Simulation summary

PBEsol, with the gap widened to HSE06's gives orthorhombic lithium aluminum tin antimonide LiAl$_{3}$SnSb$_{2}$ in Imm2 (carriers: holes) a high-frequency dielectric constant with the band gap corrected to the HSE06 value of 12.6 and a static dielectric constant with the band gap corrected to the HSE06 value of 14.8.
r²SCAN+U predicts that orthorhombic lithium iron rhodium oxide Li$_{2}$FeRhO$_{4}$ in Imma has a maximum local moment m$_{max}$ of 3.99 Bohr magnetons, a magnetic polarization J of 0.00 T and an energy of the lowest non-ferromagnetic order relative to the ferromagnetic state of -2 meV per magnetic atom.